Calculated properties

Compound  Space group  Functional  Remark  Mixing energy relative to Ni$_{2}$AlBi and Ni$_{2}$AlSb in the Pmn21 structure [meV per atom]
nickel aluminum bismuth antimonide Ni$_{4}$Al$_{2}$BiSb  Pm  r²SCAN  doubtful: it includes the strain energy of another functional's geometry  12.10